At the PBEsol+DMFT level, neutral Fᵢ in orthorhombic BaSrFeO₄ (space group Cmcm) (cell size N_atoms = 28) shows a largest long-lived d-shell local moment in the paramagnetic state of 4.380 Bohr magnetons and a maximum equal-time d-shell moment of 4.449 Bohr magnetons.